Simulation summary

With r2SCAN+rVV10, we obtain for Tl3Dy2ErTe6 (space group C2/m) an electron density of states mass of 3.0 m_e, an effective density of conduction states at 300 K of 1.3e+20 per cm³, a distance to the next conduction band of 0.09 eV, a hole mass of 0.22 m_e, a hole density of states mass of 0.22 m_e and an effective density of valence states at 300 K of 2.5e+18 per cm³. With r2SCAN meta-GGA, we obtain for Pb2Tb2O7 (space group Fd-3m) a nearest neighbours (Pb–O) of 2.16 Å and a nearest neighbours (Tb–O) of 2.31 Å. With r2SCAN+rVV10, we obtain for Cl₂FY (space group Immm, No. 71) an energy above hull of 57 meV/atom, a cohesive energy of 5.22 eV/atom and a density of 3.05 g/cm³. Calculations on F₆MgV (space group C2/m, No. 12) with HSE06 hybrid DFT yield a calculated least direct gap of 3.32 eV. With r2SCAN+rVV10, we obtain for C15H10N2O (space group P-1) a mean electron mass of 10.00 electron masses. With r2SCAN meta-GGA, we obtain for MgMn₂Pd₅ (space group I4/mmm, No. 139) a field gradient Vzz (Mg) of -0.10 ×10²¹ V/m², a field gradient's asymmetry (Mg) of 0.00, a quadrupole coupling size (Mg) of 0.463 MHz, a highest NQR line (Mg) of 0.139 MHz, a field gradient Vzz (Mn) of -0.99 ×10²¹ V/m² and a field gradient's asymmetry (Mn) of 0.00. Calculations on potassium Kurrol's salt (KO₃P) with r2SCAN meta-GGA yield an electron mass (at 15° from [101]) of 0.59 m_e and an electron mass (across that direction) of 0.54 m_e. Calculations on FrNb₃O₁₀Sr₂ (space group P4/mmm, No. 123) with r2SCAN meta-GGA yield a hole mass (in the ab plane) of 2.3 m_e and a hole mass (along c) of 24 m_e. Calculations on Cu5V2O10 (space group P21/c) with r2SCAN shifted to the HSE06 gap yield a refractive index at long wavelengths of 2.25, an electronic permittivity of 5.07, a refractive index at 589 nm of 2.38, a birefringence at long wavelengths of 0.129, a birefringence at 589 nm of 0.138 and a Abbe number of 11. Calculations on Co₃Si₇Y (space group R3̄c, No. 167) with r2SCAN meta-GGA yield a states at the Fermi level per eV per atom of its element (Y 4d) of 0.092, a states at the Fermi level per eV per atom of its element (Co 3d) of 0.26 and a states at the Fermi level per eV per atom of its element (Si 3p) of 0.088. Calculations on Rb6O(AsO4)Cl (space group F-43m) with r2SCAN with spin–orbit coupling yield a valence spin splitting of 0.00 meV and a conduction spin splitting of 0.00 meV. Calculations on AlGeMo (space group P3₂12, No. 153) with r2SCAN meta-GGA yield a states at the Fermi level per eV per atom of its element (Mo 4d) of 1.56, a states at the Fermi level per eV per atom of its element (Al 3p) of 0.16, a states at the Fermi level per eV per atom of its element (Ge 4s) of 0.029 and a states at the Fermi level per eV per atom of its element (Ge 4p) of 0.12.